Hg1 Lu1 [Pm-3m], on the lattice of LuAu / PBE / electronic density of states near the Fermi level (within about 0.2 eV) 0.697 states/eV per atom / average Fermi velocity 5.112 10⁵ m/s / G_Hill 38.39 GPa / Young's modulus (Voigt–Reuss–Hill average) 103.4 GPa / C11 140.7 GPa / C12 98.99 GPa
Hg1 Na3 [Fm-3m], at 6 GPa / LDA / electronic density of states near the Fermi level (within about 0.2 eV) 0.377 states/eV per atom / average Fermi velocity 8.525 10⁵ m/s
Be1 Hg2 Mg1 O4 [Pmmm], at 3 GPa / PBE / electronic density of states near the Fermi level (within about 0.2 eV) 0.148 states/eV per atom
Co1 Mn1 P1 [P-62m] / PBE / electronic density of states near the Fermi level (within about 0.2 eV) 0.473 states/eV per atom / near-E_F spin polarization -43.82 % / maximum local spin moment 2.901 Bohr magnetons
Al1 Cu1 [Pmmn], +2.4% biaxial strain in the (010) plane / r2SCAN / electronic density of states near the Fermi level (within about 0.2 eV) 0.249 states/eV per atom / average Fermi velocity 8.520 10⁵ m/s / mean in-plane normal stress in the tension-positive convention 3.332 GPa
C2 W1 Zr1 [P-6m2] / PW91 / electronic density of states near the Fermi level (within about 0.2 eV) 0.642 states/eV per atom / average Fermi velocity 3.052 10⁵ m/s
C2 Si1 W1 [R3m] / r2SCAN / electronic density of states near the Fermi level (within about 0.2 eV) 0.382 states/eV per atom / average Fermi velocity 3.456 10⁵ m/s
delta-Pd2Al3 / PBE / electronic density of states near the Fermi level (within about 0.2 eV) 0.232 states/eV per atom
Ag1 Cu1 In1 [P3m1] / PBEsol / electronic density of states near the Fermi level (within about 0.2 eV) 0.315 states/eV per atom
ordered Hf0.5Zr0.25Ti0.25N [P2/m], +1% biaxial strain in the (001) plane / PBE / electronic density of states near the Fermi level (within about 0.2 eV) 0.394 states/eV per atom / energy relative to the unstrained structure 3.146 meV atom⁻¹ / mean in-plane normal stress in the tension-positive convention 4.606 GPa
NbW2CN2 [C2] / PBE / electronic density of states near the Fermi level (within about 0.2 eV) 0.301 states/eV per atom
Hf2 Nb1 O6 [P-3m1], -3% biaxial strain in the (0001) plane / PBEsol / electronic density of states near the Fermi level (within about 0.2 eV) 0.532 states/eV per atom / energy relative to the unstrained structure 18.46 meV atom⁻¹ / mean in-plane normal stress in the tension-positive convention -10.14 GPa
Hf2 Si4 Ta1 Zr1 [Pmm2] / PBEsol / electronic density of states near the Fermi level (within about 0.2 eV) 0.450 states/eV per atom
ZrSi2C2Sn [Imm2] / r2SCAN / electronic density of states near the Fermi level (within about 0.2 eV) 0.424 states/eV per atom
ordered W0.2Mo0.8As0.8P0.2 [Cm], +1.6% biaxial strain in the (001) plane / PBE / electronic density of states near the Fermi level (within about 0.2 eV) 0.456 states/eV per atom
As2 Br2 Mn1 V1 [Pm], at 0.5 GPa / PBEsol (remark: doubtful) / electronic density of states near the Fermi level (within about 0.2 eV) 0.456 states/eV per atom / near-E_F spin polarization -1.05 %
NbCrN [P4/nmm], +1.2% biaxial strain in the (001) plane / LAK / electronic density of states near the Fermi level (within about 0.2 eV) 0.395 states/eV per atom
Pb3 Si5 [C222], on the lattice of Pb3Ge5 / PBEsol / electronic density of states near the Fermi level (within about 0.2 eV) 0.475 states/eV per atom
orthorhombic PtSi [Pnma] / PBE / electronic density of states near the Fermi level (within about 0.2 eV) 0.244 states/eV per atom
ordered Ba0.5Sr0.5RuO3 [Amm2] / vdW-DF-cx / electronic density of states near the Fermi level (within about 0.2 eV) 0.663 states/eV per atom
Nb1 O6 Sr2 Ti1 [I4/m], -2% uniaxial strain along [100] / PBEsol / electronic density of states near the Fermi level (within about 0.2 eV) 0.211 states/eV per atom / energy relative to the unstrained structure 3.980 meV atom⁻¹ / σ (uniaxial, tension positive) -4.863 GPa
Hf1 Se3 Sn1 Te1 [Cm], +3% biaxial strain in the (100) plane / SCAN / electronic density of states near the Fermi level (within about 0.2 eV) 0.379 states/eV per atom
Al1 Sb3 Sc2 [P-6m2] / optB88-vdW / electronic density of states near the Fermi level (within about 0.2 eV) 0.310 states/eV per atom
Ir6GeAs [R-3m] / PBEsol / electronic density of states near the Fermi level (within about 0.2 eV) 0.811 states/eV per atom
Au1 I1 In1 N1 [R3m] / LDA / electronic density of states near the Fermi level (within about 0.2 eV) 0.361 states/eV per atom / average Fermi velocity 2.967 10⁵ m/s
ordered Zr0.5Ti0.5Si2 [F222] / PBE / electronic density of states near the Fermi level (within about 0.2 eV) 0.355 states/eV per atom
In1 P1 Pt5 [P4/mmm], +0.5% biaxial strain in the (110) plane / WC / electronic density of states near the Fermi level (within about 0.2 eV) 0.202 states/eV per atom
niobium diarsenide [I4/mmm] / PBEsol / electronic density of states near the Fermi level (within about 0.2 eV) 0.464 states/eV per atom / average Fermi velocity 8.115 10⁵ m/s / G_Hill 100.2 GPa / Young's modulus (Voigt–Reuss–Hill average) 246.9 GPa / C11 270.8 GPa / C12 111.2 GPa
Sr-122 [I4/mmm], on the lattice of CaFe2As2 / PBEsol / electronic density of states near the Fermi level (within about 0.2 eV) 0.437 states/eV per atom
MnFePtCo5 [Pmmm] / PBEsol / electronic density of states near the Fermi level (within about 0.2 eV) 1.254 states/eV per atom / near-E_F spin polarization -37.21 % / maximum local spin moment 2.938 Bohr magnetons
Sc1 Y1 [P-6m2] / PBEsol / electronic density of states near the Fermi level (within about 0.2 eV) 1.958 states/eV per atom / average Fermi velocity 2.361 10⁵ m/s
ScGa3C3 [P-6m2] / LDA / electronic density of states near the Fermi level (within about 0.2 eV) 0.551 states/eV per atom